Calculated properties

| Crystal | Space group | System | Method | Result |
|---|---|---|---|---|
| AlN | - | defect pair of a substitutional silicon impurity at the aluminum site and a substitutional beryllium impurity at the aluminum site | DFT-r2SCAN | lowest total energy found for defects 4.37 Å apart minus that of the nearest pair in the 0 charge state 0.20 eV |
| monoclinic HfO2 | P21/c | W on Hf's site next to Zr on Hf's site | DFT-r2SCAN | lowest total energy found for defects 4.54 Å apart minus that of the nearest pair in the +2 charge state 0.01 eV |